{"compound": "monoclinic HfO₂", "system": "Cr at the Hf position, charge -1, spin 3/2, about C1 symmetry, nucleus: Hf with 7 O at 2.04 to 2.27 Å, 3.29 Å from the atom with the most spin", "method": "HSE06 hybrid DFT", "remark": "hardly checked against measurements for such a metal; the isotropic part lacks core polarization", "isotropic ¹⁷⁷Hf hyperfine coupling a [MHz]": 3.90, "axial ¹⁷⁷Hf hyperfine coupling b (A∥ = a + 2b) [MHz]": 0.21}